DFT results

* O$_3$ on Ru(0001) precovered with C(CH2)3 (trimethylenemethane) at 2.9 per nm², 1.02 nm² cell, tmm: trimethylenemethane: rev-vdW-DF2 (remark: this method missed its lab check on clean surfaces; the program warned about an electronic state; includes a transfer of charge that depends on the cell, and is probably overstated; an adsorbed state may be short-lived; only a state on top of the layer, and a chemisorbed one may have been missed; it may split as it lands) binding energy to the surface (negative if bound) -0.92 eV